Computed values

Within PBEsol on rescaled r²SCAN geometries, a free-standing 1.04 nm thick (100) film of RhAl in Pm-3m (7 atomic layers, both faces Al-terminated, 300 K, current along [011]) (remark: not checked against measurements; the relaxation wasn't fully converged; functionals differ widely on its moments) is found to have a ballistic conductance per unit width at E − E_F = -0.2 eV of 6.26 G₀/nm, a ballistic conductance per unit width at E − E_F = -0.1 eV of 8.12 G₀/nm, a ballistic conductance per unit width at E − E_F = +0.1 eV of 12.8 G₀/nm and a ballistic conductance per unit width at E − E_F = +0.2 eV of 13.7 G₀/nm. aqueous-phase scission of the silicon–nitrogen bond in Si(CH3)2(NH2)-NHSiH3 (a molecular model for SiCN) by HF (3 further explicit waters, etchant at 1 mol/L, associative path) was studied in ωB97M-V/SMD//B3LYP-D4 (remark: this method missed its lab check; probably overstates the barrier, as another protonated group would leave first; ωB97M-V's Si-N barriers are far below those from measured etch rates), where its free energy of activation ΔG_act (25 °C, max. rise from reactants or any prior minimum) equals 58.9 kJ/mol, its log10(k_Eyring/s⁻¹) per bond at 25 °C with 1 mol/L etchant equals 2.5 and its log k_2 (Eyring, per bond, k_2 in M⁻¹ s⁻¹, 25 °C, infinite dilution) equals 7.4. Within rev-vdW-DF2, GeH4 adsorbed on bare TiSi2(001), Strukturbericht type C54 (coverage 0.64 per nm², intact) (remark: partly dissociated, with a bond stretched by over 18%; the thin slab distorts; the surface is metastable, as it has a lower form; at best metastable, as a reacted form is lower in r2SCAN+rVV10) is found to have a min. d(H–Ti), adsorbate H to surface Ti of 1.88 Å. Within r²SCAN+rVV10//rev-vdW-DF2, NH3 adsorbed on N-terminated ε-TaN(10-11) (remark: the same calculation in rev-vdW-DF2 missed its lab check) is found to have an energy of adsorption (negative = exothermic) of -1.84 eV. t-phase HfO2 (P42/nmc) doped with 6.25% Ta (cation-site basis) and 3.12% N (anion-site basis) (stress-free, one quasi-random Hf30Ta2O62N2 cell) was studied in DFT (LDA) (remark: not checked against measurements; the tetragonal cell is distorted, and is tetragonal only on average), where its short lattice constant of the pseudocubic cell equals 5.003 Å, its intermediate pseudocubic lattice parameter equals 5.027 Å and its length of the longest pseudocubic cell edge equals 5.127 Å. Within HSE06 ΔSCF on r²SCAN+rVV10 geometries, a C atom (in C16H36MgN4; bonded to 3 H and C; C-C 1.50 Å; one of 2 alike) of reacted bis(N,N'-diisopropylacetamidinato)magnesium (turned into C16H36MgN4 (with H2 from the slab, on O)) on α-cristobalite SiO2(101) surface with 4.9 single silanol groups per nm² (coverage 0.61 per nm²) (remark: its lab check passed, but had no case like this; other products may be lower) is found to have a C 1s binding energy (referenced to the vacuum level of the adsorbate-free surface, calibrated to one measured line) of 291.64 eV. A B–H defect pair (B_Si–H_i) in 4H-SiC (in its lowest form at each charge) was studied in DFT-HSE06 (remark: a charge isn't stable at this strain; not checked against measurements), where its thermodynamic transition level ε(0/-1) relative to the valence band maximum under -2% biaxial strain in the (001) plane equals 2.996 eV. gaseous Ni(acac)⁺ (triplet, cation of: (acetylacetonato)nickel) was studied in ωB97X-D3(BJ), where its Ni(center)–O(ligand) distance equals 1.817 Å and its angle between two Ni–O bonds equals 106 degrees. Within rev-vdW-DF2, outward H diffusion at Cu(111) (the most weakly bound atom of an adsorbed layer of 15.8 H atoms/nm² (8 per cell), with the others left on the surface, from its most stable site up to 2.15 Å deep to that on the surface) (remark: not checked against measurements; metastable, as a structure with another adatom moved lies lower) is found to have an overall activation barrier E_a (not ZPE-corrected) of 0.11 eV, a ZPE correction to E_a of 0.05 eV and a frequency prefactor evaluated at 300 °C of 7.5e+12 s⁻¹. HF + SiH(OH)(AsH2)(SiH3) → SiF(OH)(AsH2)(SiH3) + H2 (in water) (undissociated molecules at 1 mol/L in pure water, no explicit solvent) was studied in r²SCAN-D4/SMD//B3LYP-D4 (remark: checked against only a few measurements; the continuum hydrates HF too weakly), where its ΔG of reaction (25 °C) equals -119.3 kJ/mol. Within B3LYP-D4/C-PCM, the second transition state in the aqueous cleavage of the Si-O bond of Si(OH)2-O in the ring Si(OH)2O(SiH2O) (a cluster model of strained SiO2) by water (3 further explicit waters, in pure water, associative path; at this point: H transfer) is found to have a silicon–oxygen separation along the bond to the leaving group of 1.832 Å and an imaginary frequency (absolute value) of 543 1/cm. Within HSE06 on r²SCAN geometries, an In atom (bonded to 5 O; 3.97 Å from the defect) at an O vacancy holding one H (charge +1; as H on metal; the missing O was bonded to 2 In, 1 Ga and 1 Zn; nearest metals Ga at 1.8 Å, In at 2.1 Å, Zn at 2.5 Å, In at 2.5 Å and In at 3.6 Å) in amorphous In-Ga-Zn oxide (In:Ga:Zn = 2:3:1) (remark: such values missed their lab check, which had only other elements; a learned potential made the glass) is found to have an indium-115 quadrupolar coupling C_Q of 198 MHz. Within r²SCAN+rVV10, an isolated Cr atom on suspended graphene with a 555-777 reconstructed double vacancy (where it lands, in a periodic sheet of 70 atoms) is found to have an adatom-side work function of 3.97 eV. Within B2GP-PLYP-D3(BJ)//ωB97X-D3(BJ), the gas-phase dissociative ionization e⁻ + MoCl4(OtBu) → MoCl3(OtBu) + Cl⁺ + 2 e⁻ (remark: not checked against measurements) is found to have a thermodynamic threshold energy at 0 K of 15.48 eV. The reaction Ag* + Cl* + CH4(g) → Ag vacancy + Ag(CH3)(g) + HCl(g) at a top Ag atom (originally bonded to 4 Cl) on (100)-oriented AgCl surface (1.81 nm² cell) was studied in HSE06-D3(BJ)//r²SCAN+rVV10 (remark: r2SCAN+rVV10 missed its lab check on which materials etch; the whole slab distorted, so it may not be the real surface), where its overall energy of reaction per atom etched equals 4.43 eV. the gas-phase dissociative ionization e⁻ + Ga(MeCp) → Ga⁺ + MeCp + 2 e⁻ was studied in r²SCAN-D4//ωB97X-D3(BJ) (remark: not checked against measurements), where its thermodynamic threshold energy at 0 K equals 9.63 eV. Within DFT-r2SCAN, vacancy-compensated Sm-doped Pca2₁ Hf0.5Zr0.5O2, Sm on 6.25% of cation sites and vacancies on 1.56% of O sites (stress-free, one quasi-random Hf15Zr15Sm2O63 cell) (remark: not checked against measurements) is found to have a direction-averaged optical permittivity of 4.82. Within PBEsol ΔSCF on r²SCAN+rVV10 geometries, a C atom (in C10H24MoN3; bonded to N and 3 C; one of 2 alike) of reacted Mo(NtBu)2(NMe2)2 (split into C10H24MoN3 (on Mo) and C2H6N (on Mo)) on clean Mo(110) surface (coverage 0.65 per nm²) (remark: not checked against measurements; other products may be lower) is found to have a core-level C 1s binding-energy shift (relative to C bonded to N and 3 C in gaseous Mo(NtBu)2(NMe2)2, after adding the adsorbate-free surface's work function) of -0.15 eV. The band of the rock of CH3 bonded to Si (the highest in wavenumber of 3 such; 2 modes per cell) at the reacting site after the step N-H* + SiMe3Cl → N-SiMe2Cl* + CH4 on β-Si3N4(0001) with 6.0 NH2 and 6.0 NH per nm² (1.5 nm² cell) was studied in r²SCAN+rVV10 (remark: such values missed their lab check in r2SCAN+rVV10; the product may have lower forms), where its lower end of the band's harmonic frequency range equals 828 1/cm, its harmonic frequency ω of the band's highest-frequency mode equals 857 1/cm, its harmonic wavenumber ν̃ probed by a surface-normal electric field equals 855 1/cm and its harmonic wavenumber for an electric field parallel to the surface equals 842 1/cm. Within RPBE//rev-vdW-DF2, the elementary step CHCHC* → CHC* + CH* on HfN(100) with mixed Hf/N termination (remark: not checked against measurements; the program warned about an electronic state) is found to have a reaction energy relative to isolated adsorbed species, without coadsorbate interactions of 0.89 eV. the aqueous cleavage of the In-Sb bond of InCl2(H2O)-SbH2 (a cluster model of InSb) by HCl (3 further explicit waters, etchant at 1 mol/L, its parts already together, a path on which the metal first binds the new group) was studied in LC-ωPBE-D3(BJ)/SMD//B3LYP-D4 (remark: this method missed its lab check; the metal has fewer neighbors than in many solids, so may react far more easily than its film; the metal may hold too few waters; ωB97M-V's barriers on metals are below measured ones), where its free energy of activation ΔG_act (25 °C, max. rise from reactants or any prior minimum) equals 63.5 kJ/mol and its log10(k_Eyring/s⁻¹) per bond at 25 °C with 1 mol/L pre-associated etchant equals 1.7. a substitutional nitrogen impurity (N_O) in low-density (5.24 g cm⁻³) amorphous InGaZnO4 (at an O site originally bonded to Ga at 1.86 Å, Ga at 1.90 Å, Zn at 2.03 Å, Zn at 2.27 Å) was studied in HSE06 (relaxed in HSE06) (remark: a learned potential made the glass; not checked against measurements, and a related check on crystals missed; one site in one model; includes a lasting rearrangement of the glass), where its donor level (0/+1) below E_c equals 1.58 eV, its transition level (-1/+1) above E_v equals 1.01 eV and its donor level (0/+1) above E_v equals 0.91 eV. Within r²SCAN+rVV10, Y–Ga co-doped polar o-phase Hf0.5Zr0.5O2 (Pca2_1) with Y on 3.12% and Ga on 3.12% of cation sites, compensated by vacancies on 1.56% of O sites (stress-free, one quasi-random Hf15Zr15YGaO63 cell) is found to have a mean atomic charge of Y from Bader analysis of 2.25 e, a mean atomic charge of Hf from Bader analysis of 2.73 e, a mean atomic charge of Zr from Bader analysis of 2.68 e, a mean atomic charge of Ga from Bader analysis of 1.99 e and a mean atomic charge of O from Bader analysis of -1.36 e. The reaction HfCp2Me2 → Hf(C5H5)2Me* + Me* (HfCp2Me2 = bis(cyclopentadienyl)dimethylhafnium) on native oxide of tungsten, modeled as amorphous WO3 with 4.1 OH per nm² (1.46 nm² cell, gas at 10 Pa) was studied in transition-state theory on rev-vdW-DF2//r²SCAN+rVV10 (remark: this method missed its lab check on sticking probabilities; one patch of a glass that a learned potential made; the product can fall back, so it assumes a further step that takes 1 s; with estimated vibrations), where its log10(r_net / s⁻¹) per site at 150 °C, competing reactions neglected equals -0.4, its log10(r_net / s⁻¹) per site at 250 °C, competing reactions neglected equals -1.8, its log10(r_net / s⁻¹) per site at 350 °C, competing reactions neglected equals -3.9 and its log10(r_net / s⁻¹) per site at 450 °C, competing reactions neglected equals -5.4. wurtzite Al0.67Sc0.33N with B on 16.7% of the cation sites ((0001) film at -1% biaxial strain, one quasi-random Al24Sc16B8N48 cell) was studied in r²SCAN+rVV10, where its average Born effective charge of N perpendicular to the c axis equals -2.80 e and its mean Born dynamical charge of N along [0001] or [001] (c axis) equals -2.87 e. the gas-phase reaction Co(CO)3(NO) → Co(CO)2(NO) + CO was studied in a collision-limit estimate on r²SCAN-D4//PBE0-D3(BJ) with Lindemann falloff (remark: not checked against measurements; the program warned about an electronic state), where its log₁₀ k_ub (s⁻¹), upper bound at T = 300 °C and p(N2) = 100 Pa equals 0.6. Within HSE06 on r²SCAN geometries, a Zn atom (bonded to 4 O; 3.78 Å from the defect) at interstitial H (charge -1; as H on metal; nearest metals Ga at 1.7 Å, Ga at 2.0 Å, Ga at 2.5 Å, Zn at 2.9 Å and Ga at 3.1 Å) in amorphous oxide of Ga and Zn in the atomic ratio 5:1 (remark: such values missed their lab check; a learned potential made the glass; usually not the lowest form at this charge) is found to have a ⁶⁷Zn C_Q of 38.7 MHz. A P-on-Hf substitution (P_Hf) in monoclinic HfO2 (charge -1, C1 symmetry, local vibrational mode: the only one) was studied in RPBE at r²SCAN's lattice (remark: its lab check passed, but had no case like this; may lie within the host's longitudinal optical band), where its harm. freq. equals 815 1/cm. The reaction Si-C + NH3 → Si-NH2 + H-C of one molecule with one Si-C bond in organosilicate glass (SiCOH) with 25% of the bridging O atoms replaced by CH2 (Si32C16O48H32 supercell) (at one 1.85 Å bond picked as typical, with the attacked Si bonded to 2 O and 2 C, and the leaving C to 2 H and 2 Si at angles of 110°, 110° and 111° to the bond) was studied in r²SCAN+rVV10 (remark: this method missed its lab check on reaction energies; the glass is a bond-switching model), where its change in Gibbs free energy on reaction at 1 bar per gaseous species and 25 °C equals 0.67 eV, its change in Gibbs free energy on reaction at 1 bar per gaseous species and 400 °C equals 1.22 eV and its change in Gibbs free energy on reaction at 1 bar per gaseous species and 900 °C equals 1.91 eV. gas-phase protolytic ligand exchange between TiCl4 and CH3CH(CH3)OH forming Ti(CH3CH(CH3)O)Cl3 and HCl was studied in ωB97X-D3(BJ), where its Ti-O distance (new bond, first product) equals 1.71 Å, its Mayer bond index for the Ti-O bond formed in the first product equals 1.20, its Ti Hirshfeld charge (first product) equals 0.47 e, its length of the new hydrogen–chlorine bond in the second reaction product equals 1.28 Å and its MBO of the newly formed H–Cl bond in product 2 equals 0.99. Within DFT-r2SCAN, Cu at the Σ5 (210)[001] symmetric tilt grain boundary in fcc Rh (substituting on the most compressed Rh site, one solute atom per 0.81 nm²) (remark: this method missed its lab check) is found to have a solute binding energy relative to a substitutional site in bulk Rh, negative if bound of -0.08 eV. Within optB88-vdW//rev-vdW-DF2, the ligand detachment step on Al3Ta(110) with Al termination (Ta(CH3C(CH2)CH3)I4* → TaI4* + CH3C(CH2)CH3*) (remark: this method puts whole depositions too far uphill) is found to have a reaction energy relative to isolated adsorbed species, without coadsorbate interactions of -1.09 eV.